Computed values

We ran B3LYP-D4/C-PCM on Ga-N bond breaking by HF$_{2}$⁻(aq) in GaN modeled as a Ga(OH)$_{2}$(H$_{2}$O)-NHGa(OH)$_{2}$(H$_{2}$O) cluster (with 3 extra explicit water molecules and 1 M etchant, route where the new group first attaches to the metal) (remark: this method missed its lab check; the metal has fewer neighbors than in many solids, so may react far more easily than its film; the metal may hold too few waters; ωB97M-V's barriers on metals are below measured ones; forms with a further bridge, which can be much lower, were left out) and found that its ΔG(lower → upper point) at T = 25 °C using the barrier-determining pair from ωB97M-V is 50.0 kJ/mol.